First-principles data

## RbMnSe₂ (I4̄m2)
PBEsol results
lattice parameter along the a axis: 3.936 angstrom
c-axis lattice parameter: 13.86 angstrom
theoretical density: 4.615 g cm⁻³
average nearest-neighbor distance: 2.670 angstrom
minimum interatomic distance: 2.399 angstrom

## Ni₅Ag₃ (Cmmm)
AM05+SOC results
magnetic moment: 0.25 μB per atom